[HSE06 hybrid DFT] La₂Rh₃Al in R3̄m, no. 166, neutral lanthanum-site vacancy, 24-atom cell, from the pure elements (remark: doubtful: it includes the strain energy of another functional's geometry): defect formation enthalpy ΔHf = 2.11 eV
[HISS] TiNb₂Ru₃ in P3̄m1, no. 164, (101̄0) face, 11.4 Å film: WF = 3.80 eV
[HSE06 hybrid DFT] K2Mo2O7 in P-1, N substituting for O (site 3 of 7), 1 in 28: theoretical widest DOS gap near the Fermi level EF = 2.618 eV, theoretical energy of the lowest unoccupied state relative to the highest occupied state = 2.618 eV, total spin moment per cell = 1 μ_B, largest local spin magnetic moment μ_spin = 0.654 μ_B
[HSE06 hybrid DFT] FeZn3 in I4/mmm: electronic DOS in a window of about ±0.4 eV centered on the Fermi energy = 0.312 states/eV per atom, spin polarization near the Fermi level = -34.80 %, largest local spin magnetic moment μ_spin = 2.705 μ_B
[PET-MAD-S 1.6 (machine-learned potential)] Si₁₁C in P4̄m2, no. 115, neutral silicon-site vacancy (site 5 of 6), 48-atom cell, Si-rich: defect formation enthalpy ΔHf = 3.50 eV
[r2SCAN meta-GGA] ZrNiSi in Imm2: length of lattice vector a = 3.934 Å, b-axis lattice constant = 6.656 Å, cell parameter along the c axis = 6.871 Å, mass density = 6.572 g/cc, mean NN distance = 2.452 Å, minimum atomic pair distance r_min = 2.292 Å
[GGA-PBEsol] Ta₂Nb₃VC₃ in P3m1, no. 156, neutral vanadium-site vacancy, 36-atom cell, from the pure elements: defect formation enthalpy ΔHf = 4.72 eV
[BEEF-vdW] CoNi₂Cu₅ in Pm, no. 6, neutral nickel-site vacancy (next to 1 Co, 7 Cu and 4 Ni), 32-atom cell: electronic DOS in a window of about ±0.4 eV centered on the Fermi energy = 0.776 states/eV per atom, spin polarization near the Fermi level = -48.24 %, total spin moment per cell = 8.947 μ_B, largest local spin magnetic moment μ_spin = 1.723 μ_B
[GGA-PBEsol] InCl₃, atomically thin sheet: average in-plane Young's modulus of the sheet = 17.51 N/m
[r2SCAN meta-GGA] Mo4GaGeC2 in P-6m2, Sb substituting for Ge, 1 in 4: electronic DOS in a window of about ±0.4 eV centered on the Fermi energy = 0.558 states/eV per atom
[r2SCAN meta-GGA] MoSn2O6 in P42/mnm: net magnetic moment μ = 0.22 μ_B/atom
[r2SCAN meta-GGA] Mg₂LaSnGe in I4mm, no. 107: cell volume per atom = 24.6 Å^3/atom
[PET-OMat-S (machine-learned potential)] CoSe₂ in Fd3̄m, no. 227, (001) face, 4.8 Å film: E_surf = 0.24 J/m2
[HSE06 hybrid DFT] chalcopyrite ZnSiP₂, ruthenium substituting for zinc, 10% Ru: theoretical energy of the lowest unoccupied state relative to the highest occupied state = 1.030 eV, total spin moment per cell = 2 μ_B, largest local spin magnetic moment μ_spin = 0.998 μ_B
[WC] V9W in P21/m, (010) surface, 8.4 Å film: electronic DOS in a window of about ±0.2 eV centered on the Fermi energy = 1.460 states/eV per atom
[HSE06 hybrid DFT] layered LiMoO₂ in R3̄m, no. 166: theoretical bandgap = 0.00 eV
[GGA-PBEsol] Y₅Sn₃ in I4/mcm, no. 140, (101) face, 13.5 Å film: theoretical bandgap = 0.00 eV
[HSE06 hybrid DFT] IrPtNi3Al5 in P4mm: electronic DOS in a window of about ±0.2 eV centered on the Fermi energy = 0.272 states/eV per atom
[r2SCAN meta-GGA] TiPd₂SiGe in I4mm, no. 107: cell volume per atom = 15.8 Å^3/atom
[HSE06 hybrid DFT] Ga₂GeO₅ in Pnnm, no. 58: median optical excitation energy = 12.26 eV
[GGA-PBEsol] W2RuNi in I4/mmm, (100) surface, 7.6 Å film: E_surf = 3.46 J/m2
[HSE06 hybrid DFT] cubic SrFeO₃, vanadium substituting for iron, 1 in 7: substitution energy = -4.94 eV
[PET-OMAD-S (machine-learned potential)] SrLa2Ag in P4mm, Ba substituting for Sr, 1 in 8 (remark: doubtful: it relaxed to a cell whose proportions differ from the given one's by over 8%): substitution energy = 0.14 eV
[r2SCAN meta-GGA] La₅P₄S in I4/mmm, no. 139, (001) face, 14.9 Å film: WF = 3.17 eV
[OFR2] WFe4Zn in F-43m: electronic DOS in a window of about ±0.4 eV centered on the Fermi energy = 0.742 states/eV per atom, spin polarization near the Fermi level = 3.65 %, largest local spin magnetic moment μ_spin = 1.871 μ_B
[r2SCAN meta-GGA] FeRh₂Ge in I4/mmm, no. 139, (100) face, 7.9 Å film: electronic DOS in a window of about ±0.2 eV centered on the Fermi energy = 0.654 states/eV per atom, spin polarization near the Fermi level = -32.48 %, largest local spin magnetic moment μ_spin = 3.524 μ_B
[PET-OMat-S (machine-learned potential)] Y₆ZnGeN₈ in P4̄2m, no. 111, neutral antisite zinc on the yttrium sublattice (site 3 of 3), 32-atom cell, from the pure elements: defect formation enthalpy ΔHf = 4.52 eV
[r2SCAN+rVV10] CaSb₂F₁₂ in P1̄, no. 2, atomically thin sheet, 1 layer: IP = 11.31 eV
[GGA-PBEsol] La2Ru3Ni in R-3m, neutral Ni vacancy, 24-atom cell, from the pure elements: defect formation enthalpy ΔHf = 1.67 eV
[r2SCAN+D4+SOC] YbAuSb in P63mc, (10-10) surface, 16.1 Å film (remark: doubtful: it includes the strain energy of another functional's geometry): E_surf = 1.06 J/m2
[vdW-DF-C09] Hf₂Zr₃S₇Se₃, vanadium substituting for hafnium (next to 2 S and 4 Se) in a sheet, 1 in 4: total spin moment per cell = 1 μ_B, largest local spin magnetic moment μ_spin = 1.044 μ_B
[HSE06 hybrid DFT] PtNi₃Si₄ in P2₁/m, no. 11, antimony substituting for silicon (next to 6 Ni and 2 Si), 1 in 16: electronic DOS in a window of about ±0.4 eV centered on the Fermi energy = 0.226 states/eV per atom